First-principles data

- CdBi₂Te₂Se₂ (C2): SevenNet-l3i5 (machine-learned potential) E_f -0.2 eV per atom
- NaAcSbH (P6̄m2): HSE06 computed E_g (direct) 1.215 eV, hole effective mass (harmonic mean over directions) 0.729 m_e
- TaV₂C (P6₃/mmc): PBEsol DOS near E_F (about ±0.2 eV) 1.006 states/eV per atom
- AlGaTe₃ (Cmc2₁): r2SCAN+rVV10 E_f -0.4 eV per atom
- CaF2 (Pnma): GLLB-SC computed band-gap energy 13.3 eV [experimental value: CaF2 (Fm-3m): band gap = 12.0 eV (approximate value)]
- NiPt₂Pd (P4/mmm): r2SCAN-L DOS near E_F (about ±0.2 eV) 0.984 states/eV per atom, average electron speed at the Fermi level 4.046 10⁵ m/s, spin polarisation of the electronic states near the Fermi level -32.82 %, maximum local spin moment 0.966 μB
- BaMgHg2Al2 (P-3m1): PBEsol B_0 51 GPa
- YWN₃ (Pmc2₁): PBEsol volume 13 Å3/atom
- La₄C₄S₃O (Cm): LDA (remark: doubtful: it includes the strain energy of another functional's geometry) E_f -1.3 eV per atom
- Sr₄SSe₃ (P4/mmm): r2SCAN lowest optical phonon frequency at Γ (imaginary shown as negative) 52.26 cm-1, isotropic average of the lattice thermal conductivity tensor at 300 K 9.119 W/mK, lattice thermal conductivity κ_⊥ (normal to c) at 300 K 9.953 W/mK, c-axis κ_lat at 300 K 7.450 W/mK, average lattice thermal conductivity of the isotopically pure crystal at 300 K 9.414 W/mK
- SrPb₅Se₆ (C2/m), at 1.5 GPa: PBEsol (remark: without LO-TO splitting) maximum zone-center phonon frequency (no LO-TO splitting) 154 cm-1
- HfSiC₂ (Cm): PBEsol isotropic shear modulus μ (Hill approximation) 33.39 GPa, Young's modulus E in the Hill approximation 94.17 GPa, ν_H 0.410, isotropic aggregate V_P 5.409 km/s, polycrystalline transverse sound velocity 2.112 km/s
- NbPdPt (I4mm): WC (remark: doubtful: differences from other cells or methods may come from unequal k-meshes, smearings or other settings; without LO-TO splitting) maximum zone-center phonon frequency (no LO-TO splitting) 205 cm-1
- HfNb₂Mo (P4/mmm): HSE06 B_0 164 GPa
- ZnCu₃O₄ (Pmm2): MS-PBEl computed band-gap energy 0.0 eV
- VPbO₂ (R3̄m), -2% uniaxial strain along [11-20]: PBEsol DOS near E_F (about ±0.2 eV) 0.864 states/eV per atom, average electron speed at the Fermi level 2.358 10⁵ m/s, spin polarisation of the electronic states near the Fermi level 88.73 %, maximum local spin moment 1.471 μB, energy relative to the unstrained structure 0.029 meV/atom, stress along the uniaxial loading direction (positive for tension) -1.927 GPa